Computed values

* InS (P63/mmc), sheet, 1 layer: PBE+D3(BJ) ionization potential 6.4 eV
* ScInN2 (P4/mmm), (110) surface, 9.1 Å film: GGA-PBEsol ionization potential 3.9 eV
* 1T-HfSe2 (P-3m1, no. 164), 2D slab, layer number N = 1: HSE06@PBE ionization potential 5.9 eV
* ordered In0.75Ga0.25Se (Cm, no. 8), 2D slab, number of layers: 2: PBEsol+D3(BJ) (remark: doubtful) ionization potential 5.7 eV
* GaIn2P3 (100) (I-4m2, no. 119), 6.1 Å slab: HSE06@PBE ionization potential 5.6 eV
* AlB3N4, sheet: HSE06@PBE ionization potential 6.4 eV
* AlAs2In2P (010) (Imm2, no. 44), 12.5 Å slab: SCAN ionization potential 5.2 eV
* FH3Na4 (110) (P4/mmm, no. 123), 9.5 Å slab: GGA-PBEsol ionization potential 4.3 eV